DFT results

Mn-Re-Au-Ga compound Mn3ReAu4Ga8 in Fmm2 by MACE-MPA-0 (machine-learned potential) → maximum zone-centre vibrational frequency of the computational cell 213.5 cm^-1, excess enthalpy over a mechanical mixture of Pmma MnAuGa2 and Pmma ReAuGa2 -7.188 meV per atom
Ta-Zn compound TaZn3 in P6_3/mmc, (10-11) surface plane, 9.4 Å thin film by HISS → density of states within about 0.2 eV of the Fermi energy 0.447 states/eV per atom